Simulation summary

Ta8TiLu7O32 (space group No. 5)
functional: r2SCANh
E_form: -3.50 eV atom⁻¹

Ta2BS (space group No. 194)
functional: PBEsol
shear modulus: 132 GPa
Young's modulus: 328 GPa

CuY3SiS7 (space group No. 173), (10-11)-oriented surface
functional: r2SCAN
specific surface energy: 0.72 J m-2

AlZnHf (space group No. 74)
functional: r2SCAN
E_form: -0.44 eV atom⁻¹